MGGAC gives a (11-20) slab of CsScS2 (R3m) (9.6 Å slab) a theoretical band gap of 2.4 eV. HISS predicts that B2 ScIr (Pm-3m) has a theoretical band gap of 0.0 eV. HSE12s predicts that the (10-10) surface of CaHfN2 (R-3m) (9.4 Å film) has a theoretical band gap of 0.0 eV. HLE16 gives a (11-20) slab of CsIF6 (R-3) (16.2 Å slab) a theoretical band gap of 4.4 eV. HSE06@PBE gives a (010) slab of KCNS (roughly 13 Å in thickness, outermost S sites occupied by Te) a theoretical band gap of 4.6 eV. HSE06 predicts that a (100) slab of TaRhNiZn (I-4m2) (7.7 Å slab) has a theoretical band gap of 0.0 eV. LDA predicts that a (100) slab of Rb2AgAuH6 (I4/mmm) (8.7 Å slab) has a theoretical band gap of 2.6 eV. HISS+SOC predicts that a (100) slab of ordered Mg0.2Cd0.4Hg0.4S (I-4m2) (4.1 Å slab) has a theoretical band gap of 3.1 eV. PBEsol gives a (11-20) slab of SrMgAgZn (R3m) (7.0 Å slab) a theoretical band gap of 0.0 eV. HISS gives the (101) surface of Pd4NiIn5 (P4/mmm) (12.6 Å film) a theoretical band gap of 0.0 eV. HSE06 predicts that a (10-10) slab of KCoCl3 (approximately 12 Å thick, indexed in the ordered unit cell, with Na on the outermost K sites) (remark: doubtful) has a theoretical band gap of 3.7 eV. r2SCAN+D4 predicts that a (010) slab of In2AlF6 (C2/m) (3.6 Å slab) has a theoretical band gap of 0.0 eV. MVS predicts that ordered Hf0.75Ti0.25MoN (I4mm) has a theoretical band gap of 0.0 eV. HSE06 predicts that a (010) slab of ordered Mg0.25Zn0.75S0.25Se0.75 (Cm) (10.0 Å slab) has a theoretical band gap of 3.3 eV. PBEsol predicts that the (010) surface of Pd4AuIn (C2/m) (3.9 Å film) has a theoretical band gap of 0.0 eV. r2SCAN gives the (100) surface of Ca4Zn3In (I4/mmm) (13.0 Å film) a theoretical band gap of 0.0 eV. PBEsol+DMFT predicts that Co5Al3 (Cmmm) has a theoretical band gap of 0.0 eV. r2SCAN+D3(BJ)-ATM predicts that Ti2NbCN2 (I4mm) has a theoretical band gap of 0.0 eV. HSE06 gives ordered InP0.4As0.2Sb0.4 (Imm2) a theoretical band gap of 0.2 eV. mBEEF predicts that MgLaSi2 (I41/amd) has a theoretical band gap of 0.0 eV. HSE06 predicts that MgCu2Zn6 (C2/m) has a theoretical band gap of 0.0 eV. HSE06 gives AuCu5Sn6 (R-3) a theoretical band gap of 0.0 eV. PBEsol+DMFT gives a (100) slab of Nb8Co (I4/mmm) (4.8 Å slab) a theoretical band gap of 0.0 eV. HSE12 gives a (101) slab of HfPd4Zn5 (P4/mmm) (12.1 Å slab) a theoretical band gap of 0.0 eV.